Calculated properties

| Crystal | Space group | System | Method | Remark | Defect–dislocation interaction energy at E_F = E_g/2 above the VBM, attraction counted as positive, charge 0 at the core and +1 in bulk [eV] | Defect–dislocation interaction energy at defect charge q = 0, with attraction counted as positive [eV] |
|---|---|---|---|---|---|---|
| Si | Fd-3m, No. 227 | interstitial zinc atom at a pure-edge Lomer dislocation, Burgers vector 1/2⟨110⟩, line along ⟨110⟩, glide plane (001), core structure: 5/7 ring, one defect per 15.4 Å of line | HSE06 on r²SCAN geometries | the same calculation in r2SCAN missed its lab check; the crystal between the cell's cores is strongly sheared | 1.32 | 1.48 |